| Formula | Space group | Functional | Calculated band gap with spin-orbit coupling [eV] |
|---|---|---|---|
| Ac1 O1 P1 Re1 | P4/nmm | hybrid DFT (HSE06) | 0.00 |
| As2 Cu2 Ge1 Hf2 Si1 | P-4m2 | DFT (r2SCAN) | 0.00 |
| Cr1 Ta1 | P63/mmc | DFT (r2SCAN) | 0.00 |
| NaTl3U2S6 | C2/m | r²SCAN+rVV10 | 0.00 |
| Cu1 Te4 Tl1 U1 | P21/m | r²SCAN+rVV10 | 0.00 |
| Mo1 Sn2 | P6222 | DFT (r2SCAN) | 0.00 |
| BaSr4Al5Sn | P-6m2 | DFT (r2SCAN) | 0.00 |
| Hg2 Pt3 S6 Sn1 | P-3m1 | hybrid DFT (HSE06) | 0.00 |